First-principles data

(1̄11) facet of monoclinic HfO₂ bearing 2.3 terminal and 2.3 bridging hydroxyl (OH) groups per square nanometer, bis(cyclopentadienyl)ruthenium adsorbed, 1.31 nm² supercell
functional: optB88-vdW//r²SCAN+rVV10
remark: not checked against measurements; the reference surface relaxed to a lower form
molecular adsorption energy (negative if bound): -0.83 eV